atomic Si adsorbed on Mo(110) precovered with 11.4 Si per nm², 1.75 nm² cell by rev-vdW-DF2 (remark: this method missed its lab check on clean surfaces) => formation energy (reference species: SiH4(g), H2(g)) -0.82 eV
the reaction HI* → H* + I* on Ru(0001) precovered with 0.6 cymene per nm², 1.59 nm² cell, cymene: p-cymene by RPBE//rev-vdW-DF2 (remark: not checked against measurements; an adsorbed state may be short-lived) => reaction energy E_rxn, non-interacting separate adsorbates -2.15 eV
In dangling bond (backed by two P and one O) with Mg in place of the In near the interface of Al2O3 on In-terminated InP(001), 0.4 Å into the InP from interface 1, its upper cation-terminated (001) face against Al2O3 by HSE06 (remark: one site in one model; shallow levels aren't counted) => sole stable charge state within the InP band gap 0.00 e
adsorbate-free Si(100) with buckled Si-Si dimers in a p(2×2) arrangement, N atom (in C4H10N; bonded to 2 C, and to Si of the surface) of reacted SiH2(NEt2)2 (split into C4H12NSi (on Si) and C4H10N (on Si)), adsorption density 0.42 nm⁻² by HSE06 ΔSCF on r²SCAN+rVV10 geometries (remark: its lab check passed, but had no case like this; other products may be lower) => N 1s core ionization energy (relative to the vacuum level of the surface with no adsorbate, calibrated using one experimental peak) 402.81 eV
Ti3SiC2 (P63/mmc), Mg migration by the vacancy mechanism, on Si's site, paired with a vacancy of Si by PBEsol on r²SCAN geometries (remark: not checked against measurements; activation energies built on it missed their lab check) => E_m in the (001) plane 1.11 eV, highest saddle-point energy for solute jumps, relative to the most stable solute–vacancy pair 1.11 eV
cubic W (No. 229), free-standing 1.12 nm thick (110) film, 5 layers of atoms, upper face decorated with ordered nitrogen adatoms at an areal density of 7 nm⁻² by r2SCAN (remark: not checked against measurements) => nitrogen adsorption energy ΔE_ads per adatom (referenced to ½ N2, negative if favorable, without zero-point correction) -1.77 eV
bulk Si (Fd-3m) containing N_Si defects at a site fraction of 0.463% (2.3×10²⁰ cm⁻³), neutral dopant in a 3m configuration, repeated periodically, cell clamped at the dopant-free r2SCAN lattice, SO coupling ignored by r2SCAN (remark: not checked against measurements; another form is close in energy, and other methods may prefer it; one dopant per cell can't show mixed charge states) => number of mobile carriers per dopant in the bands of the host 0.00
α-cristobalite SiO2(101) with a single-silanol density of 4.9 nm⁻², band of the O-H stretch of weakly hydrogen-bonded OH bonded to Si (the higher in wavenumber of 2 such; one mode per cell) at the reacting site before the step Ga-O-H* + HfCl4 → Ga-O-HfCl3* + HCl (earlier: GaMe3 binds at O-H and loses Me as CH4, then H2O replaces the grafted group's Me with OH, releasing CH4 (twice)), lateral cell size 1.6 nm² by r²SCAN+rVV10 (remark: not checked against measurements) => IR intensity per cell with the field normal to the surface 3.0 km/mol
polar Pca2₁ phase of Hf0.5Zr0.5O2 with 3.12 cat.% Sc and 3.12 cat.% P, σ = 0, Hf15Zr15ScPO64 SQS (one configuration), lowest path found for P reversal of 32 f.u., no constraint on the path by HSE06 on r²SCAN+rVV10 geometries (remark: not checked against measurements) => ΔE_sw (switching barrier) 38.3 meV per formula unit
pristine tantalum (110) substrate, surface Ta atom (bonded to H and 10 Ta; level with the adsorbate-free surface's top heavy atom) beside reacted SiH2I2 (split into SiH (on Ta), H (on Ta) and 2 × I (on Ta)), adsorption density 0.81 nm⁻² by PBEsol ΔSCF on r²SCAN+rVV10 geometries (remark: its lab check passed, but had no case like this; other products may be lower) => Ta 4f7/2 binding energy (referenced to the Fermi level, calibrated to one measured line) 21.86 eV, Ta 4f7/2 BE shift from the substrate signal 0.29 eV
gaseous Y(NEtMe)2(OH), name: bis(ethylmethylamido)(hydroxo)yttrium by ωB97M-V//ωB97X-D3(BJ) (remark: not checked against measurements) => VIE 7.37 eV, first adiabatic ionization energy (cation relaxes to a rearranged structure) 6.68 eV, EA_v 0.01 eV, AEA 0.26 eV, VDE of the anion 0.56 eV
(Ca, Ge)-codoped w-AlN with Ca on 16.7% and Ge on 16.7% of cation sites, stress-free, Al32Ca8Ge8N48 SQS supercell, one configuration by HSE06 on r²SCAN+rVV10 geometries (remark: this method missed its lab check) => theoretical energy band gap (counting any defect levels) 2.93 eV
cubic Co (No. 225), free-standing 1 nm diameter [100] nanowire, periodic cell of 26 atoms, current parallel to the wire, at 300 K by RPBE on rescaled PBEsol geometries (remark: not checked against measurements; a lower magnetic state may have been missed) => G_ball (ΔE_F = -0.2 eV) 13.2 G₀, G_ball (ΔE_F = -0.1 eV) 13.1 G₀, G_ball (ΔE_F = +0.1 eV) 12.0 G₀, G_ball (ΔE_F = +0.2 eV) 11.2 G₀
clean distorted cubic TaN(100) surface with an adsorbed Nb_2 cluster, lowest-energy isomer identified, without surface reaction by RPBE (remark: the same calculation in r2SCAN+rVV10 missed its lab check; rests on an intact structure that is metastable against reacting with the surface; a soft, vacancy-free slab, unlike the real crystal) => E_b = [n E_adatom/slab − E_cluster/slab − (n − 1) E_slab]/n 0.90 eV, energy required to detach a single atom from the cluster onto the bare surface as an isolated adatom 1.79 eV
amorphous InGaZnO_x (In/Ga/Zn molar ratio 1/3/2), O atom (bonded to 2 Ga and 1 Zn; 3.83 Å from the defect) at an O vacancy with one H 3.6 Å away (charge -1; as H on metal; the missing O was bonded to 1 Ga and 3 Zn; the metals nearest to the vacant site are Zn at 1.2 Å, Ga at 1.6 Å, Zn at 2.4 Å, Ga at 3.0 Å and Ga at 3.5 Å) by LAK on r²SCAN geometries (remark: such values missed their lab check; a learned potential made the glass; metals trap two of the electrons, and in HSE06 such forms are almost never as stable as charge +1) => NQCC C_Q for ¹⁷O 4.84 MHz
the reaction RhCp(CO)2* → RhCp(CO)* + CO* on Rh(111) precovered with 7.6 CO per nm², 1.57 nm² cell by r²SCAN+rVV10//rev-vdW-DF2 (remark: the same calculation in rev-vdW-DF2 missed its lab check on clean surfaces' barriers; the slab's lower magnetic state isn't used) => activation barrier relative to the adsorbed reactant 0.01 eV, apparent activation energy relative to the gas-phase reactant -3.40 eV, ΔE_a,app (covered − clean), with gas-phase reference states 0.20 eV
Ir(C2H4)2Cp adsorbed on Ir(111) precovered with 1.2 (Cp) per nm², simulation cell of 1.61 nm² in the surface plane by optB88-vdW//rev-vdW-DF2 (remark: the same calculation in rev-vdW-DF2 missed its lab check on clean surfaces) => formation energy (against Ir(C2H4)2Cp(g)) -1.04 eV
hexagonal AlTi2N (No. 194), Nb diffusion by exchange with a vacancy, occupying the Al lattice site, associated with a missing Al atom by optB86b-vdW on r²SCAN geometries (remark: the same calculation in r2SCAN missed its lab check) => Q at fixed vacancy concentration 0.84 eV
cubic BAs (No. 216), compression ∥ [100], all other σ_ij = 0 by PBEsol (remark: not checked against measurements) => ideal compressive strength (first maximum of the true stress) 29.2 GPa, compressive engineering strain at peak stress 24 %
HF2⁻-induced splitting of the Si–Si linkage in SiH2(OH)-SiH3 (a molecular model of silicon) in water with NH4⁺ present, extra explicit H2O: 3, etchant: 1 mol/L, preassociated, mechanism: associative by ωB97M-V/SMD//B3LYP-D4 (remark: this method missed its lab check) => electronic energy of the fourth transition state (hydrogen transfer) relative to the isolated reactants -7.4 kJ/mol, electronic energy of the post-reaction complex with respect to the separated reactants -168.5 kJ/mol
cubic Al3InP4 (No. 215), interstitial Fe, ordered alloy by r²SCAN with HSE06 band edges (remark: a lower state may be missing; a charge may not be stable) => maximum stable charge state, q_max 3 e
zircon (ZrSiO4), interstitial Cl (Cl_{i}) diffusion, path: the lowest for long-range travel along one line, charge +1 by HSE06 (remark: not checked against measurements) => diffusion barrier 0.17 eV
nickel interstitial in hydrogenated SiCN glass, 39 at.% hydrogen, defect charge 0, energetically preferred site of each cell, arithmetic mean over cells by r²SCAN+rVV10 on r²SCAN geometries (remark: not checked against measurements; the glass is a bond-switching model) => solution energy with respect to elemental bulk Ni 1.31 eV
initially bare TiN(100), after adding 8.4 O per nm², one impact of a neutral 25 eV Ar atom, incident along the normal, on a line that passes 1.91 Å from O 0.2 Å above the top and 0.89 Å from N 2.0 Å below the top, slab at 0 K, depths below the host's highest atom, negative above it by r²SCAN molecular dynamics (remark: one trajectory, not a mean) => projectile–nearest-atom separation at 39.2 fs 1.65 angstrom, projectile–nearest-atom separation at 129 fs 2.60 angstrom, projectile–nearest-atom separation at 208.9 fs 3.06 angstrom, projectile–nearest-atom separation at 258.9 fs 2.99 angstrom, projectile–nearest-atom separation at 334.5 fs 3.87 angstrom